Calculated properties

Y3Sc3RhPb2 [P-62m] was studied in DFT (LDA) (remark: doubtful: it includes the strain energy of another functional's geometry), where its energy of formation equals -0.60 eV per atom.